[r²SCAN+rVV10] Ti2AlC (0001) [P6_3/mmc] on top of HfO2 (111) [Fm-3m] (remark: this method failed a lab check: work of separation): interfacial work of separation = 2.19 J/m2
[r²SCAN+rVV10] TiW (110) [Fd-3m] [bcc (110)] on top of ZnAs (010) [Pbca] (remark: this method failed a lab check: work of separation): interfacial work of separation = 2.67 J/m2
[r2SCAN] zinc-blende InAs: magnetic moment per atom = 0.00 μ_B/atom
[r²SCAN+rVV10] BaO (100) [Fm-3m] on top of LaCuO2 (01-12) [R-3m]: interfacial work of separation = 0.828 J/m2, shortest nearest-neighbour distance across the interface = 2.59 Å, interface dipole = -1.44 eV